{"formula": "CuC3N7H2", "sg": "P21/c", "xc": "r²SCAN+rVV10", "modulus of rigidity [GPa]": 20, "Young's modulus [GPa]": 51}